Simulation summary

transition-state theory on rev-vdW-DF2//r2SCAN+rVV10 gives the etch step (*Ge)(*GeH)2Ge• + SF4(g) → (*Ge)(*GeH)2GeF + SF3(g) (the dangling bond taking F from SF4) on slab of Ge(110) whose top-layer atoms are each capped with one H (in-plane cell area of 1.36 nm²) (remark: r2SCAN+rVV10 missed its lab check on barriers; semilocal DFT tends to lower or remove radicals' barriers) a log10(r/s⁻¹) for barrier crossing per vacant site from the gas at 1 Torr and 25 °C of 2.2, a log10(r/s⁻¹) for barrier crossing per vacant site from the gas at 1 Torr and 250 °C of 2.0, a log10(r/s⁻¹) for barrier crossing per vacant site from the gas at 1 Torr and 600 °C of 2.1, a log10 of the rate constant in s⁻¹ for reaction from the adsorbed state at 25 °C of 7.4, a log10 of the rate constant in s⁻¹ for reaction from the adsorbed state at 250 °C of 9.7 and a log10 of the rate constant in s⁻¹ for reaction from the adsorbed state at 600 °C of 11.0.